Simulation summary

| crystal | functional | first product's Hirshfeld charge on rhodium [e] | new H-H bond length (product 2) [angstrom] | order of the new H–H bond in the second reaction product from Mayer analysis |
|---|---|---|---|---|
| the gas-phase abstraction Rh(EtCp)(CO)2 + H → Rh(cyclo[C(CHCH3)CHCHCHCH])(CO)2 + H2 | ωB97X-D3(BJ) | 0.21 | 0.76 | 1.00 |